Computed values

Nb2TaRh [P4/mmm, No. 123]; r2SCAN meta-GGA; atomic volume 17.0 Å3/atom
Hf2Zr3Zn [P4/mmm, No. 123]; r2SCAN meta-GGA; near-Fermi-level density of states (DOS, window half-width ≈ 0.2 eV) 1.176 states/eV per atom; Drude plasma energy ħω_p averaged over directions 4.209 eV; basal-plane Drude plasma energy ħω_p 4.569 eV; c-axis unscreened plasma energy 3.375 eV; direction-averaged ρλ 10.31 10⁻¹⁶ Ω m²; ab-plane ρ × λ 8.530 10⁻¹⁶ Ω m²
TiNbZn4 [F-43m, No. 216]; HSE12; near-Fermi-level density of states (DOS, window half-width ≈ 0.2 eV) 0.581 states/eV per atom
SnSi4C [Imm2, No. 44], at 4 GPa; DFT (PBEsol) (remark: without LO-TO splitting); top zone-centre optical mode 570 cm-1